Simulation summary

Calculations on NiSiO3 (C2/c) with PET-OMat-S (machine-learned potential) yield a G_H of 62.08 GPa, an aggregate Young's modulus Y (VRH) of 156.6 GPa, a VRH Poisson's ratio of 0.261, a polycrystalline longitudinal sound velocity of 6.891 km/s, a transverse sound velocity v_t of the polycrystalline aggregate of 3.918 km/s and a θ_D from the mean sound velocity of 581.9 K.
Calculations on In₂AlAs₂Sb (#119) with PET-OMat-S (machine-learned potential) yield a G_H of 24.29 GPa, an aggregate Young's modulus Y (VRH) of 62.58 GPa, an elastic stiffness coefficient c11 of 86.16 GPa, an elastic stiffness coefficient c12 of 24.20 GPa, an elastic stiffness coefficient c13 of 38.33 GPa and an elastic stiffness coefficient c33 of 68.84 GPa.
With MACE-MPA-0 (machine-learned potential), we obtain for LaAgInGa (#216) a G_H of 13.53 GPa, an aggregate Young's modulus Y (VRH) of 37.60 GPa, an elastic stiffness coefficient c11 of 79.88 GPa, an elastic stiffness coefficient c12 of 45.11 GPa, an elastic stiffness coefficient c44 of 11.43 GPa and a VRH Poisson's ratio of 0.390.
Calculations on BaV₂CoO₈ (#147) with SevenNet-0 (machine-learned potential) (remark: doubtful: it relaxed to a cell whose proportions differ from the given one's by over 8%) yield a G_H of 18.86 GPa, an aggregate Young's modulus Y (VRH) of 45.98 GPa, an elastic stiffness coefficient c11 of 48.08 GPa, an elastic stiffness coefficient c12 of 5.32 GPa, an elastic stiffness coefficient c13 of 23.02 GPa and an elastic stiffness coefficient c33 of 55.52 GPa.